Simulation summary

Formula; Symmetry; System; Functional; Remark; Surface energy σ [J/m²]; experiment
TiSiN₂O(010) slab; No. 9; 5.8 Å film; r²SCAN; doubtful: it includes the strain energy of another functional's geometry; 1.66; -
Ag(112̄0) slab; No. 166; 4.3 Å film; DFT-LDA; doubtful: it includes the strain energy of another functional's geometry; 1.51; Ag (Fm-3m): mean surface energy 1.14 J/m² (crystal-vapor)
PtGe2; Pnnm; (010) surface, 6.2 Å film; PET-OMAD-S (machine-learned potential); -; 1.22; -
GaAlO₃(010) slab; No. 9; 8.4 Å film; SevenNet-0+D3(BJ) (machine-learned potential); -; 1.15; -
CoNiCu₂(110) slab; No. 47; 4.1 Å film; MACE-MPA-0 (machine-learned potential); -; 1.56; -
MgZnO₂(112̄0) slab; No. 156; 8.2 Å film; r²SCAN; -; 1.36; -
Rb₂Pd₃Se₄(010) slab; No. 70; 11.1 Å film; GGA-PBEsol; -; 0.77; -
Ga₂InAsSb₂(112̄0) slab; No. 156; 6.5 Å film; PET-MAD-S 1.6 (machine-learned potential); -; 0.50; -
trirutile MgTa₂O₆(001) slab; -; 18.4 Å film; SevenNet-l3i5 (machine-learned potential); -; 1.93; -
wurtzite InAs(101̄0) slab; -; 18.7 Å film; r2SCAN+SOC; doubtful: it includes the strain energy of another functional's geometry; 0.50; InAs (F-43m): surface energy 0.43 J/m² (single crystal, (110) face, indentation)
PdNiGaAs; Pmn21; (100) surface, 7.0 Å film; GGA-PBEsol; -; 1.36; -
TaMo₅(010) slab; No. 65; 13.5 Å film; MACE-MPA-0 (machine-learned potential); -; 2.92; -